harmonic transition-state theory on optB88-vdW//rev-vdW-DF2 run on the reaction SiFN(CH3)2* → SiN(CH3)2* + F* on Si-terminated HfSi(210) (axes b < c < a) (remark: the same calculation in rev-vdW-DF2 missed its lab check on barriers) finished: log10(k_1/s⁻¹), forward step, T = 200 °C = 7.5, log10(k_1/s⁻¹), forward step, T = 300 °C = 8.5, log10(k_1/s⁻¹), forward step, T = 400 °C = 9.2, log10 of the reverse rate coefficient in s⁻¹ per surface site at 300 °C, for unit coverages of the reacting species = 6.5
HSE06 hybrid DFT run on low quartz (silicon(IV) oxide), nitrogen dopant on an oxygen site neighboring a hafnium dopant on a silicon site, charge +2, spin 1/2, about C1 symmetry, nucleus: Hf with 5 O at 1.87 to 2.47 Å and 1 N at 2.15 Å, part of the defect, 2.15 Å from the atom with the most spin (remark: the isotropic part lacks core polarization) finished: Hf-177 isotropic HFCC = -25.3 MHz, dipolar ¹⁷⁷Hf hyperfine coupling constant T (A∥ = a_iso + 2T) = 1.87 MHz
r2SCAN + T-matrix run on monoclinic HfO2 (P21/c), Fe on Hf's site, charge -2, 4 unpaired electrons (remark: not checked against measurements; the defect's scattering is probably a little low; a charged defect's resonance can depend on the cell's size; leaves out scattering by the defect's spin or reorientation; the host's anharmonic force constants fit less well than usual) finished: lowest phonon resonance frequency (sharp or broad resonance) in the scattering phase shifts = 7.4 THz
LAK on r2SCAN geometries run on a-In-Ga-O (cation ratio In:Ga = 1:5), Ga atom (bonded to 4 O; 2.52 Å from the defect) at interstitial H (charge +1; as a hydroxyl; nearest metals Ga at 2.5 Å, In at 2.6 Å, Ga at 2.6 Å, In at 2.6 Å and Ga at 2.7 Å) (remark: such values missed their lab check; a learned potential made the glass) finished: gallium-71 quadrupolar coupling C_Q = 22.2 MHz
rev-vdW-DF2 run on reaction Ni(dmap)2* → Ni(dmap)* + dmap* on Al/Ni-terminated NiAl(110) precovered with 11.0 H per nm², 1.64 nm² cell, dmap: 1-dimethylamino-2-propoxide (remark: this method missed its lab check on clean surfaces' barriers; the barrier may be far too high, as the path may not begin at the reactant's lowest pose; the saddle has no imaginary mode on a rigid slab; the surface itself rearranges; a lower path may have been missed; any barrier to entering the layer is left out; DFT didn't follow the whole path) finished: transition-state energy relative to the gas-phase reactant = -1.30 eV
r2SCAN on HSE06 geometries run on 4H-SiC (P63mc), vanadium (V, which isn't a vacancy) on Si's site next to interstitial H, 4H polytype, charge -1, spin 1/2, on the hexagonal site of Si, about Cs symmetry, nucleus: V with 1 H at 1.66 Å and 4 C at 1.97 to 2.07 Å, part of the defect and with the most spin (remark: transition-metal guests' couplings missed their lab check; the orbital term is left out, and may be large) finished: ⁵¹V isotropic HFCC = -23.9 MHz, ⁵¹V anisotropic hyperfine coupling constant b (A_∥ = A_iso + 2b) = -81.9 MHz
rev-vdW-DF2//r2SCAN+rVV10 run on CoF2(110), reaction Co* + F* + Sn(acac)2(g) → Co(acac)* + SnF(acac)(g) at a top Co atom (originally bonded to 5 F), 1.25 nm² cell (remark: not checked against measurements; its electronic state is in doubt) finished: reaction energy for uptake of the ligand = -0.89 eV
r2SCAN+rVV10 run on surface-fluorinated monoclinic ZrO2(-111) (F coverage: 18.0 atoms/nm²), reaction Zr(NH2)2* + F* + NH3(g) → Zr(NH2)3* + HF(g) at a top Zr atom (originally bonded to 6 F; already out on the surface, 6.4 Å from its lattice site), rebuilt surface structure, A_cell = 1.33 nm² (remark: not checked against measurements; a state may be metastable; includes a rearrangement of the surface; the surface has many rebuilt forms, and lower ones may exist; the surface is metastable, as it has a lower form) finished: reaction energy for uptake of the ligand = 0.47 eV
r2SCAN on HSE06 geometries run on aluminium nitride (AlN), zirconium dopant on an aluminum site neighboring a hafnium dopant on an aluminum site, charge -1, spin 1/2, about Cs symmetry, nucleus: Zr with 5 N at 2.11 to 2.67 Å, part of the defect and with the most spin (remark: hardly checked against measurements for such a metal; much of the isotropic part may be the PAW potential's error; the isotropic part is numerically unsure by about 3 MHz; the orbital term is left out, and may be large; the isotropic part lacks core polarization; in a test radical the isotropic part was over 25% off the all-electron value) finished: isotropic component of the ⁹¹Zr hyperfine tensor = -14.5 MHz
rev-vdW-DF2 run on reaction Ta((CH3)3CN)(N(CH3)2)(NH2)* → Ta((CH3)3CN)(HN(CH3)2)(NH)* on N-terminated ε-TaN(10-11) finished: breaking N-H bond distance at the TS = 1.29 Å, N–H distance in the transition state, forming bond = 1.35 Å, magnitude of the TS imaginary frequency with the slab atoms held fixed = 1305 cm⁻¹, net QTAIM charge on the adsorbate in the transition state = -0.17 e, ZPE correction to E_a,fwd = -0.12 eV
r2SCAN+rVV10 run on HCl-modified GaN(0001) (7.6 HCl adsorbed per nm², top Ga initially 75% NH2-capped and 25% NH3-capped), removal of one surface atom as NH3(g), in-plane supercell area: 1.05 nm2 (remark: not checked against measurements; a rebuilt layer, which a real surface needn't reach; an upper bound; the polar slab has an unscreened field) finished: removal energy of the most easily removed site found, with surface species providing any ligands = 1.08 eV
r2SCAN meta-GGA run on amorphous In-Ga-Zn oxide (In:Ga:Zn = 1:1:2), O atom (bonded to 2 In and 1 Zn; 3.84 Å from the defect) at an O vacancy (charge +2; the missing O was bonded to 2 In and 2 Zn; nearest metals Zn at 2.3 Å, In at 2.3 Å, In at 2.3 Å, Zn at 2.8 Å and Zn at 3.2 Å) (remark: not checked against measurements; a learned potential made the glass; without the cell's charged background, about 0.2 eV higher per unit of positive charge; with the core hole its sign may differ) finished: initial-state chemical shift of the O 1s binding energy from its mean in the defect-free film = 0.01 eV, O 1s BE shift (initial state only, same atom, defective minus pristine) = 0.10 eV
HISS run on Cl_O defect in a-Ga-Zn-O (Ga/Zn = 2/1), mean over sites, E_F = E_c, versus ½Cl2 and ½O2 (remark: a learned potential made the glass; not checked against measurements; some of its traps are shallow in r2SCAN, and may ionise in a larger cell) finished: charged-state formation energy (q = -1) = 2.81 eV
DD-RSH-CAM run on alpha-tellurium(IV) oxide (#92), gadolinium dopant on a tellurium site finished: nearest-neighbour Gd–O distance, charge state -1 = 2.22 Å, distance of the Gd atom from the lattice site, charge -1 = 0.48 Å
r2SCAN meta-GGA run on Ag3Sn (#59), D0ₐ-type (b < c < a), uniaxial tensile stress along [100] finished: volume change at 10% tensile strain = 2.0 %, volume change at 12.5% tensile strain = 1.9 %
rev-vdW-DF2 run on HCOOH* → CHOH* + O* step on the (0001) facet of Ru precovered with 1.3 DMPD per nm², 1.59 nm² cell, dmpd: 2,4-dimethylpentadienyl (remark: this method missed its lab check on clean surfaces' barriers; any barrier to entering the layer is left out) finished: transition-state energy relative to the gas-phase reactant = -0.16 eV